{"formula": "β-Si3N4", "case": "pair made of a H interstitial defect and an O interstitial defect, charge 0, spin 1/2, about C1 symmetry, nucleus: Si with 4 N at 1.72 to 1.76 Å, 2.82 Å from the atom with the most spin", "xc": "r2SCAN on HSE06 geometries", "remark": "this charge is never the stable one; the isotropic part lacks core polarization", "Si-29 contact hyperfine constant [MHz]": 8.65, "²⁹Si anisotropic HFCC A_aniso (A∥ = A_iso + 2A_aniso) [MHz]": -0.88}